Simulation summary

Au-Al compound AuAl2 [#225], fluorite-type structure, in tension along [111], other stresses relaxed by DFT-r2SCAN -> lateral strain normal to both the tensile axis and [1-10] at 15% elongation -3.9 %, lateral strain normal to both the tensile axis and [1-10] at 17.5% elongation -4.5 %, lateral strain normal to both the tensile axis and [1-10] at 20% elongation -4.9 %, lateral strain normal to both the tensile axis and [1-10] at 22.5% elongation -5.2 %, lateral strain normal to both the tensile axis and [1-10] at 25% elongation -5.6 %, lateral strain normal to both the tensile axis and [1-10] at 27.5% elongation -6.1 %
SnO2 (tetragonal, P42/mnm) with 2.08% Ti occupancy of the Sn site (5.7×10²⁰ cm⁻³), periodic array of neutral dopants, at the undoped r2SCAN lattice, no spin-orbit coupling by TASK on r²SCAN geometries (remark: not checked against measurements) -> ratio of free-carrier concentration in the host bands to dopant concentration 0.00
antipolar Pbca HfO2 (201) slab in vacuum (7 cation layers), indexed on a 10.0 × 5.2 × 5.0 Å cell, bare by r²SCAN+rVV10 (remark: not checked against measurements) -> ECN of cation layer 1 from each surface, averaged over the two sides 4.8, ECN of cation layer 2 from each surface, averaged over the two sides 6.5, ECN of cation layer 3 from each surface, averaged over the two sides 6.9, ECN of cation layer 4 from each surface, averaged over the two sides 6.9
hydroxylated MgO(111), with 13.1 bridging OH per nm², O atom (in CH3O3S; bonded to S, and to 3 Mg of the surface) of the adsorbed product of the step OH* + MeSO3H → O3SMe* + H2O, coverage 1.09 per nm² by r²SCAN on r²SCAN+rVV10 geometries (remark: the product may have lower forms) -> Bader atomic charge q(O) in the electronic ground state -1.46 e, Q_Bader of O (final state, incl. core-hole charge) -0.84 e, change in adsorbate Bader electron population from the ground state to the core-hole state (overestimates electron transfer) 0.12
reaction Si2H6* → 2 SiH3* on Si-terminated NiSi2(111) precovered with 3.3 acac per nm², 1.54 nm² cell, acac: acetylacetonate by harmonic transition-state theory on r²SCAN+rVV10//rev-vdW-DF2 (remark: the same calculation in rev-vdW-DF2 missed its lab check on clean surfaces' barriers) -> decadic logarithm of the forward rate coefficient in s⁻¹ at 200 °C -4.0, decadic logarithm of the forward rate coefficient in s⁻¹ at 300 °C -1.5, decadic logarithm of the forward rate coefficient in s⁻¹ at 400 °C 0.2, base-10 logarithm of the per-site reverse rate constant in s⁻¹ at 300 °C and unit coverages -6.6, log10(sr) at 300 °C, with sr the reactive sticking coefficient without blocking by the layer -14.1
InP (indium phosphide), O-on-P substitution, charge 0, spin 1/2, about Td symmetry, nucleus: P with 4 In at 2.56 Å, 7.23 Å from the atom with the most spin, mean of 12 alike, the higher in isotropic coupling's size of 2 such by DD-PBE0 on HSE06 geometries -> Voronoi spin population of the atom 0.001 electrons
low-density a-InGaZnO4 model with ρ = 5.24 g·cm⁻³, O atom (bonded to 1 In and 2 Ga; 3.45 Å from the defect) at an O vacancy (charge +2; the missing O was bonded to 2 Ga and 1 Zn; nearest metals Zn at 2.3 Å, Ga at 2.5 Å, Ga at 2.7 Å, In at 3.3 Å and Ga at 3.8 Å) by LAK on r²SCAN geometries (remark: such values missed their lab check; a learned potential made the glass; includes a lasting rearrangement of the glass) -> NQCC C_Q for ¹⁷O 2.51 MHz
gas-phase dissociative electron attachment e⁻ + Ti(OEt) → Ti⁻ + OEt by ωB97M-V//ωB97X-D3(BJ) (remark: not checked against measurements; a ground state's spin is unsure; a structure keeps a stray imaginary mode) -> Eth (thermochemical, 0 K) 3.71 eV